First-principles data

According to r2SCAN, Pt6Cu5In (No. 10) has an indium electric field gradient (Vzz) of -5.49 ×10²¹ V/m², an In-site field-gradient asymmetry parameter of 0.12, an In NQCC (absolute value) of 102 MHz and a position of the highest-frequency peak in the indium NQR spectrum of 17.1 MHz.
According to r²SCAN+rVV10, Rb3HoY2Te6 (No. 12) has an electron effective mass along the a axis of 0.43 m₀, an electron effective mass along b of 0.43 m₀ and an effective mass of electrons along the ab-plane normal of 0.72 m₀.
According to r2SCAN, HfMnRh2 (No. 225) has a magnetic polarization J of 0.90 T and a degree of spin polarisation at the Fermi energy of 6 %.
At the r2SCAN level, CaMg14Sn (No. 38) shows a formation energy from the elements of -0.04 eV per atom.
According to r²SCAN+U, CrSiF6 (P-1) has a T_Curie of 2.0 K, a magnetic transition temperature (MFA) of 2.5 K, a Curie-Weiss temperature θCW of 2.5 K, a bandwidth of spin-wave excitations of 0.58 meV, a magnon stiffness of 1.4 meV Å² and an exchange stiffness of 0.02 pJ/m.
At the r²SCAN+rVV10 shifted to the HSE06 gap level, S2O5F2 (P-421c) shows a long-wavelength refractive index of 1.52, an electronic part of the relative permittivity (εel) of 2.32, an index of refraction n for 589 nm light of 1.53, a birefringence Δn at long wavelengths of 0.043, a birefringence (λ = 589 nm) of 0.044 and an Abbe number of 80.
At the r2SCAN level, Na2Au3TlAs2 (No. 166) shows a reflectivity at 450 nm of 48 %, a reflectivity at 550 nm of 43 %, a reflectivity at 633 nm of 49 % and a reflectivity at 650 nm of 50 %.
According to r2SCAN, LaAu4ZnAl2 (No. 166) has a 11 component of the elastic stiffness tensor in Voigt notation of 175 GPa, a 12 component of the elastic stiffness tensor in Voigt notation of 88.2 GPa, a 13 component of the elastic stiffness tensor in Voigt notation of 78.7 GPa, a 33 component of the elastic stiffness tensor in Voigt notation of 131 GPa, a 44 component of the elastic stiffness tensor in Voigt notation of 34.5 GPa and a 14 component of the elastic stiffness tensor in Voigt notation of -16.4 GPa.